Fe3Co8Ni12B6 (Fm-3m) | r²SCAN | density: 8.39 g/cm^3 | energy relative to competing phases: 52 meV atom⁻¹ | cohesive energy: 5.17 eV/atom | total DOS at the Fermi energy: 0.75 per eV per atom